Computed values

We ran DFT (r2SCAN) on SrMnIrP2 (space group I-4m2, No. 119) and found that its resistivity times mean free path along worst axis is 63.5 ×10⁻¹⁶ Ω m². When Ba2TaNbO6 (space group Fm-3m, No. 225) is calculated with DFT (r2SCAN), the energy of formation is -3.1 eV/atom. When Ni3Ir (space group Pmmn, No. 59) is calculated with DFT (r2SCAN), the mean Bader basin volume (Ni) is 10.1 Å³ and the mean Bader basin volume (Ir) is 16.2 Å³. We ran DFT (r2SCAN) on Sc3Mg2Ru (space group P4/mmm, No. 123) and found that its field gradient Vzz (Mg) is -0.30 ×10²¹ V/m², its field gradient's asymmetry (Mg) is 0.00, its quadrupole coupling size (Mg) is 1.44 MHz, its highest NQR line (Mg) is 0.432 MHz, its field gradient Vzz (Ru) is 4.37 ×10²¹ V/m² and its field gradient's asymmetry (Ru) is 0.00.